Relaxed structures from a DFT study of interstitial Li at the Ga core of the perfect 60° dislocation in GaP (F-43m)

They can include metastable forms and reference structures, such as a clean host or a free molecule. Learned potentials proposed many of the starting structures, and made any amorphous part.

The defect in the dipole's cell (Ga288LiP288, charge -1), relaxed in r2SCAN:
577
Lattice="18.2202 -18.9769 -0.8794 21.7806 18.9769 0.4988 0 0 15.4207" pbc="T T T"
P 23.85 -0.411 -0.211
P 22.118 -3.564 0.001
Ga 17.615 -2.77 -0.014
Ga 24.334 -2.753 0.001
P 20.064 -6.723 0.143
Ga 22.282 -5.931 0.122
P 15.466 -3.61 0.067
P 19.854 -16.206 0.178
Ga 15.496 -15.421 0.233
Ga 22.142 -15.411 0.182
P 22.297 -13.038 0.212
Ga 17.859 -12.252 0.239
Ga 24.57 -12.276 0.231
P 17.902 -9.89 0.241
P 24.62 -9.879 0.21
Ga 20.117 -9.089 0.2
Ga 26.874 -9.07 0.248
P 26.878 -6.646 0.184
Ga 15.63 -5.958 0.2
Ga 29.131 -5.753 0.24
P 29.165 -3.294 0.159
P 15.644 -13.062 0.296
P 10.661 -0.664 0.263
Ga 13.519 -9.127 0.356
P 13.466 -6.798 0.358
Ga 11.184 -2.933 0.382
Ga 31.624 -2.64 0.428
P 11.323 -9.904 0.48
Ga 9.104 -6.138 0.586
P 38.91 -0.421 0.593
P 32.265 -0.32 0.604
Ga 34.578 0.423 0.615
P 6.882 -6.792 0.694
P 9.095 -3.848 0.704
Ga 4.985 -2.748 0.838
P 35.053 2.758 0.791
Ga 33.112 6.758 0.92
P 5.526 -0.429 1.029
Ga 7.871 0.298 1.04
Ga 1.184 0.425 0.988
Ga 30.908 3.797 0.966
P 30.89 6.096 1.03
P 8.489 2.631 1.104
Ga 28.665 9.868 1.13
P 28.747 3.022 1.214
Ga 10.909 3.318 1.23
P 10.878 5.775 1.21
P 13.13 9.085 1.228
P 26.459 9.12 1.242
P 24.336 5.942 1.333
Ga 13.123 6.659 1.282
Ga 26.504 6.787 1.252
P 19.871 9.075 1.333
Ga 15.39 9.868 1.292
Ga 22.087 9.882 1.315
P 22.146 12.245 1.333
P 15.457 12.257 1.279
Ga 17.727 13.03 1.335
Ga 24.358 13.076 1.299
P 15.618 2.725 1.415
Ga 17.834 3.539 1.45
Ga 24.48 3.59 1.411
P 17.691 5.91 1.364
Ga 19.909 6.708 1.368
P 17.933 15.399 1.376
P 24.535 15.43 1.369
Ga 20.216 16.213 1.398
P 13.859 -0.515 1.496
P 22.323 2.75 1.479
Ga 16.007 0.366 1.596
P 20.533 -0.421 1.689
P 27.171 -0.334 1.717
Ga 22.708 0.403 1.687
P 18.755 -3.574 1.934
Ga 20.943 -2.769 1.901
Ga 29.093 0.87 1.944
P 25.567 -3.51 1.976
Ga 14.343 -2.815 1.975
Ga 27.819 -2.651 2.007
P 16.545 -16.23 2.145
Ga 18.788 -15.404 2.115
Ga 21.191 -12.244 2.141
P 21.241 -9.873 2.13
Ga 23.482 -9.087 2.128
P 16.741 -6.745 2.128
P 23.447 -6.706 2.066
Ga 18.931 -5.934 2.062
Ga 25.684 -5.891 2.089
P 18.951 -13.04 2.158
Ga 14.588 -12.248 2.24
P 27.995 -9.914 2.195
Ga 16.802 -9.098 2.174
P 30.269 -6.614 2.199
P 14.608 -9.907 2.269
Ga 12.367 -6.039 2.302
Ga 32.569 -5.913 2.322
P 12.253 -3.719 2.288
P 32.754 -3.536 2.332
Ga 10.22 -9.17 2.433
Ga 35.097 -2.761 2.431
P 10.198 -6.863 2.487
P 35.63 -0.427 2.511
Ga 37.901 0.402 2.532
Ga 5.842 -5.969 2.643
Ga 31.446 0.688 2.575
P 5.932 -3.63 2.74
Ga 8.144 -2.972 2.67
Ga 34.087 3.633 2.746
P 34.165 5.963 2.83
P 2.215 -0.394 2.914
P 31.883 2.959 2.88
P 8.763 -0.705 2.993
Ga 4.504 0.413 2.952
P 5.012 2.753 2.988
Ga 7.363 3.475 3.025
P 7.464 5.874 3.046
Ga 29.796 6.816 2.992
P 29.768 9.129 3.036
Ga 9.749 6.628 3.117
Ga 12.007 9.924 3.137
P 12.169 2.61 3.196
Ga 27.692 3.705 3.245
P 14.3 5.886 3.233
P 27.61 6.035 3.165
P 16.518 9.074 3.233
P 23.182 9.089 3.234
Ga 25.371 9.922 3.168
P 25.408 12.262 3.208
Ga 12.617 0.238 3.314
P 25.584 2.788 3.345
Ga 14.405 3.494 3.302
P 21.034 5.918 3.3
Ga 16.54 6.691 3.276
Ga 23.228 6.73 3.26
Ga 18.758 9.864 3.257
P 18.826 12.235 3.264
Ga 21.066 13.042 3.267
P 21.267 15.405 3.321
Ga 23.512 16.245 3.31
P 19 2.746 3.4
Ga 21.191 3.556 3.388
P 17.187 -0.43 3.567
Ga 19.361 0.391 3.571
Ga 26.024 0.464 3.645
P 23.871 -0.41 3.654
Ga 17.613 -2.771 3.839
P 15.465 -3.611 3.921
P 22.118 -3.565 3.857
Ga 24.334 -2.753 3.867
P 19.858 -16.206 4.036
Ga 22.144 -15.41 4.039
P 20.064 -6.723 3.997
P 26.881 -6.639 4.044
Ga 22.281 -5.932 3.979
P 29.175 -3.27 4.022
Ga 15.507 -15.42 4.09
P 22.299 -13.037 4.068
Ga 17.863 -12.251 4.094
Ga 24.572 -12.275 4.087
P 17.902 -9.89 4.097
P 24.622 -9.877 4.066
Ga 20.118 -9.089 4.055
Ga 26.878 -9.068 4.106
Ga 15.629 -5.96 4.055
Ga 29.145 -5.767 4.105
P 10.66 -0.662 4.118
P 15.649 -13.061 4.152
Ga 13.515 -9.131 4.212
P 13.464 -6.801 4.213
Ga 11.184 -2.931 4.237
P 11.32 -9.912 4.337
Ga 31.753 -2.706 4.276
Ga 9.104 -6.134 4.441
Li 29.731 -0.622 4.352
P 32.394 -0.387 4.403
P 6.881 -6.784 4.546
P 38.919 -0.421 4.461
Ga 34.677 0.42 4.459
P 9.095 -3.845 4.558
Ga 4.983 -2.748 4.692
P 35.067 2.761 4.651
Ga 1.19 0.425 4.849
Ga 33.099 6.747 4.783
P 5.522 -0.428 4.884
Ga 7.869 0.297 4.895
Ga 30.85 3.765 4.869
P 30.879 6.074 4.894
P 8.488 2.631 4.959
Ga 28.662 9.878 4.982
Ga 10.909 3.318 5.085
P 10.878 5.775 5.066
Ga 13.123 6.658 5.138
Ga 26.484 6.827 5.076
P 13.131 9.085 5.086
P 26.45 9.149 5.078
P 15.457 12.257 5.146
P 28.732 2.916 5.184
P 17.692 5.911 5.218
P 24.333 5.94 5.181
Ga 19.911 6.708 5.221
P 19.872 9.076 5.187
Ga 15.391 9.867 5.153
Ga 22.089 9.883 5.167
P 22.145 12.246 5.187
Ga 17.728 13.028 5.194
Ga 24.36 13.071 5.151
P 17.934 15.396 5.242
P 24.534 15.427 5.223
P 15.62 2.726 5.269
P 22.315 2.751 5.328
Ga 17.837 3.539 5.302
Ga 24.478 3.581 5.271
Ga 20.218 16.214 5.258
P 13.861 -0.513 5.351
P 20.514 -0.425 5.532
Ga 16.01 0.367 5.45
Ga 22.682 0.401 5.528
P 27.215 -0.336 5.609
P 18.752 -3.576 5.788
P 25.556 -3.519 5.837
Ga 14.345 -2.813 5.83
Ga 20.938 -2.771 5.755
P 23.442 -6.711 5.922
Ga 18.929 -5.936 5.917
Ga 27.801 -2.65 5.901
P 16.546 -16.232 6.004
Ga 18.788 -15.406 5.973
P 18.951 -13.042 6.015
Ga 21.191 -12.246 5.997
P 21.239 -9.876 5.985
Ga 16.801 -9.1 6.029
Ga 23.479 -9.09 5.984
P 16.74 -6.747 5.982
Ga 25.677 -5.895 5.952
Ga 14.586 -12.252 6.095
P 14.607 -9.91 6.124
P 27.996 -9.912 6.053
P 30.269 -6.608 6.069
P 12.255 -3.715 6.143
Ga 12.369 -6.034 6.157
Ga 32.568 -5.904 6.192
P 32.754 -3.526 6.246
Ga 10.222 -9.16 6.286
P 10.2 -6.855 6.341
Ga 35.095 -2.759 6.298
Ga 31.443 0.584 6.343
P 35.629 -0.429 6.395
Ga 37.897 0.399 6.4
Ga 29.065 0.851 6.414
Ga 5.842 -5.968 6.498
Ga 8.144 -2.971 6.526
P 5.931 -3.629 6.596
Ga 34.072 3.62 6.608
P 31.889 2.898 6.723
P 34.167 5.954 6.684
P 8.763 -0.704 6.848
P 2.214 -0.396 6.777
Ga 4.504 0.413 6.81
P 5.012 2.753 6.845
Ga 29.783 6.838 6.837
Ga 7.363 3.475 6.881
P 7.464 5.875 6.902
P 29.769 9.149 6.887
Ga 27.64 3.85 7.024
P 27.568 6.147 7.003
Ga 9.749 6.629 6.973
Ga 12.007 9.928 6.993
Ga 25.372 9.92 7.026
P 12.17 2.61 7.051
P 14.301 5.886 7.088
Ga 16.542 6.692 7.133
Ga 23.23 6.733 7.109
P 16.519 9.074 7.092
P 23.182 9.09 7.088
Ga 18.76 9.864 7.114
P 18.826 12.235 7.123
P 25.409 12.261 7.064
Ga 21.067 13.041 7.123
Ga 12.619 0.239 7.169
P 25.587 2.784 7.191
Ga 14.407 3.494 7.157
Ga 21.189 3.556 7.24
P 21.036 5.919 7.154
P 21.266 15.405 7.181
Ga 23.512 16.243 7.167
P 18.999 2.747 7.254
P 17.189 -0.428 7.424
Ga 19.364 0.391 7.427
P 23.799 -0.417 7.494
Ga 25.952 0.421 7.463
P 22.108 -3.571 7.712
Ga 17.614 -2.77 7.695
Ga 24.319 -2.75 7.722
Ga 22.276 -5.935 7.834
P 15.466 -3.609 7.776
P 19.855 -16.208 7.894
Ga 15.496 -15.425 7.945
Ga 22.142 -15.412 7.896
P 22.298 -13.038 7.924
Ga 17.859 -12.254 7.949
Ga 24.571 -12.276 7.943
P 24.621 -9.878 7.922
Ga 20.115 -9.092 7.91
P 20.06 -6.727 7.853
P 26.879 -6.642 7.9
Ga 15.631 -5.956 7.91
P 29.172 -3.274 7.878
P 15.646 -13.065 8.007
P 17.9 -9.893 7.952
Ga 26.875 -9.065 7.962
Ga 29.131 -5.73 7.964
P 10.661 -0.66 7.973
Ga 13.52 -9.124 8.066
P 13.467 -6.795 8.068
Ga 11.185 -2.93 8.092
Ga 31.659 -2.609 8.145
P 11.326 -9.897 8.189
Ga 9.105 -6.132 8.296
P 38.908 -0.421 8.331
P 32.337 -0.324 8.3
Ga 34.597 0.401 8.329
P 6.882 -6.781 8.403
P 9.096 -3.844 8.414
Ga 4.984 -2.748 8.549
P 35.065 2.744 8.503
Ga 33.108 6.766 8.629
P 5.523 -0.429 8.74
Ga 1.182 0.422 8.711
Ga 30.869 3.805 8.679
P 30.888 6.107 8.73
Ga 7.871 0.298 8.751
P 8.489 2.631 8.815
Ga 28.663 9.881 8.839
Ga 29.048 0.875 8.941
Ga 10.91 3.318 8.941
P 10.879 5.776 8.921
P 13.131 9.086 8.941
P 26.447 9.162 8.95
P 28.675 3.159 8.96
P 24.329 5.946 9.037
Ga 13.124 6.659 8.993
Ga 26.476 6.843 8.954
P 19.874 9.076 9.043
Ga 15.39 9.871 9.011
Ga 22.091 9.882 9.023
P 22.146 12.245 9.043
P 15.455 12.26 9.011
Ga 24.361 13.07 9.008
P 15.62 2.726 9.125
Ga 24.469 3.588 9.094
P 17.693 5.911 9.074
Ga 19.912 6.708 9.076
Ga 17.726 13.031 9.053
P 17.929 15.399 9.11
P 24.535 15.426 9.08
Ga 20.213 16.213 9.12
P 13.862 -0.513 9.206
P 22.31 2.753 9.184
Ga 17.837 3.539 9.158
Ga 16.01 0.367 9.306
P 20.512 -0.424 9.399
P 27.127 -0.301 9.436
Ga 22.679 0.403 9.392
P 18.751 -3.576 9.645
Ga 20.937 -2.77 9.611
P 25.568 -3.501 9.683
Ga 14.345 -2.813 9.685
Ga 27.811 -2.587 9.716
Ga 18.783 -15.407 9.829
P 21.239 -9.875 9.84
Ga 23.479 -9.087 9.838
P 16.74 -6.747 9.838
P 23.444 -6.706 9.776
Ga 18.929 -5.936 9.773
Ga 25.678 -5.881 9.8
P 16.54 -16.234 9.86
P 18.949 -13.043 9.87
Ga 14.581 -12.253 9.946
Ga 21.189 -12.246 9.852
P 27.995 -9.913 9.906
Ga 16.8 -9.1 9.884
P 30.264 -6.61 9.915
P 14.607 -9.91 9.978
Ga 12.369 -6.034 10.012
Ga 32.555 -5.881 10.048
P 12.254 -3.715 9.998
Ga 10.222 -9.161 10.14
P 32.717 -3.5 10.089
P 10.2 -6.855 10.197
Ga 35.062 -2.752 10.156
Ga 31.165 0.657 10.158
P 35.591 -0.422 10.262
Ga 37.868 0.398 10.267
Ga 5.844 -5.967 10.355
Ga 8.145 -2.971 10.381
Ga 34.055 3.616 10.439
P 5.934 -3.629 10.452
P 31.864 2.907 10.548
P 34.161 5.953 10.53
P 2.214 -0.398 10.634
P 8.765 -0.704 10.703
Ga 4.504 0.411 10.666
P 5.012 2.752 10.701
Ga 7.363 3.475 10.737
Ga 29.788 6.832 10.686
P 29.77 9.144 10.743
P 7.464 5.874 10.757
Ga 9.749 6.63 10.828
Ga 12.006 9.932 10.847
P 12.17 2.61 10.907
Ga 27.615 3.828 10.883
P 14.302 5.886 10.944
P 27.575 6.133 10.878
P 16.52 9.074 10.948
P 23.182 9.091 10.946
Ga 25.37 9.927 10.893
P 25.409 12.265 10.925
Ga 12.62 0.239 11.025
P 25.554 2.82 11.049
Ga 14.407 3.494 11.013
P 21.034 5.92 11.012
Ga 16.542 6.692 10.988
Ga 23.227 6.733 10.966
Ga 18.761 9.863 10.97
P 18.827 12.234 10.979
Ga 21.068 13.039 10.98
P 21.267 15.403 11.038
Ga 23.513 16.24 11.024
P 18.999 2.746 11.112
Ga 21.188 3.558 11.095
P 17.186 -0.429 11.283
Ga 19.36 0.391 11.287
Ga 25.979 0.492 11.29
P 23.839 -0.399 11.358
P 15.465 -3.61 11.632
P 22.116 -3.562 11.566
Ga 17.613 -2.77 11.551
Ga 24.33 -2.74 11.565
P 19.853 -16.208 11.748
P 20.063 -6.724 11.708
P 26.876 -6.643 11.749
Ga 22.28 -5.929 11.687
P 29.158 -3.281 11.715
Ga 15.485 -15.426 11.794
Ga 22.141 -15.412 11.75
P 22.297 -13.038 11.779
Ga 17.856 -12.254 11.803
Ga 24.57 -12.276 11.797
P 17.901 -9.892 11.807
P 24.62 -9.879 11.776
Ga 20.116 -9.09 11.765
Ga 26.873 -9.066 11.814
Ga 15.63 -5.958 11.765
Ga 29.127 -5.737 11.807
P 10.662 -0.661 11.829
P 15.642 -13.065 11.859
Ga 13.519 -9.127 11.92
P 13.466 -6.798 11.923
Ga 11.185 -2.93 11.948
P 11.323 -9.904 12.044
Ga 31.612 -2.605 11.994
P 32.17 -0.273 12.109
Ga 9.105 -6.133 12.152
P 38.904 -0.423 12.182
Ga 34.502 0.42 12.163
P 6.883 -6.784 12.26
P 9.096 -3.844 12.269
P 35.043 2.751 12.347
Ga 4.986 -2.749 12.405
Ga 30.898 3.792 12.505
Ga 33.109 6.757 12.478
P 5.527 -0.43 12.595
Ga 7.873 0.297 12.606
Ga 1.18 0.423 12.565
P 30.887 6.094 12.584
P 8.489 2.631 12.67
Ga 28.665 9.878 12.695
P 28.728 3.044 12.753
Ga 10.91 3.318 12.796
P 10.879 5.775 12.776
Ga 13.124 6.66 12.847
Ga 26.481 6.84 12.817
P 13.131 9.086 12.794
P 26.45 9.158 12.813
P 17.693 5.909 12.93
P 24.329 5.955 12.9
Ga 19.912 6.707 12.934
P 19.874 9.074 12.899
Ga 15.388 9.875 12.864
Ga 22.091 9.88 12.88
P 22.148 12.243 12.899
P 15.452 12.266 12.859
Ga 17.724 13.033 12.906
Ga 24.362 13.069 12.869
P 24.538 15.424 12.937
P 15.62 2.726 12.982
P 22.306 2.754 13.045
Ga 17.837 3.538 13.015
Ga 24.456 3.602 12.963
P 17.922 15.4 12.957
Ga 20.207 16.212 12.972
P 13.861 -0.514 13.063
Ga 16.009 0.367 13.164
Ga 22.687 0.406 13.242
P 20.519 -0.422 13.255
P 27.144 -0.336 13.269
P 18.754 -3.575 13.5
P 25.569 -3.507 13.536
Ga 14.344 -2.814 13.541
Ga 20.941 -2.769 13.465
Ga 29.051 0.88 13.476
P 23.444 -6.706 13.631
Ga 18.931 -5.934 13.628
Ga 27.825 -2.642 13.575
P 16.531 -16.233 13.71
Ga 18.778 -15.407 13.681
P 18.946 -13.043 13.724
Ga 21.188 -12.246 13.706
P 21.239 -9.874 13.695
Ga 16.802 -9.098 13.739
Ga 23.48 -9.088 13.693
P 16.741 -6.746 13.693
Ga 25.68 -5.889 13.652
Ga 14.587 -12.248 13.802
P 14.608 -9.907 13.833
P 27.995 -9.913 13.76
P 30.264 -6.61 13.763
Ga 12.368 -6.037 13.867
Ga 32.555 -5.879 13.894
P 12.254 -3.718 13.854
P 32.713 -3.49 13.926
Ga 10.223 -9.167 13.995
Ga 35.061 -2.749 14.002
P 10.199 -6.86 14.052
P 35.555 -0.412 14.083
Ga 37.851 0.401 14.103
Ga 31.349 0.677 14.139
Ga 5.843 -5.971 14.212
Ga 8.144 -2.973 14.237
P 5.933 -3.632 14.308
Ga 34.085 3.632 14.298
P 31.886 2.949 14.414
P 34.165 5.963 14.388
P 2.22 -0.396 14.482
Ga 4.508 0.413 14.519
Ga 29.8 6.823 14.542
P 8.763 -0.706 14.56
P 5.013 2.753 14.554
Ga 7.364 3.476 14.591
P 7.464 5.874 14.611
P 29.77 9.135 14.598
Ga 27.654 3.767 14.71
P 27.599 6.08 14.717
Ga 9.749 6.63 14.682
Ga 12.006 9.931 14.7
P 12.169 2.609 14.762
P 14.3 5.885 14.798
Ga 16.541 6.69 14.841
Ga 23.228 6.734 14.83
P 16.519 9.071 14.798
P 23.182 9.091 14.806
Ga 18.759 9.862 14.823
Ga 25.374 9.918 14.756
P 18.827 12.232 14.829
P 25.41 12.258 14.785
Ga 21.067 13.039 14.833
Ga 12.617 0.237 14.88
P 25.571 2.808 14.898
Ga 14.405 3.493 14.868
P 21.035 5.919 14.87
P 21.27 15.402 14.886
Ga 23.514 16.243 14.875
P 19 2.746 14.97
Ga 21.189 3.557 14.958
P 17.191 -0.428 15.139
Ga 19.367 0.392 15.145
Ga 25.984 0.483 15.156
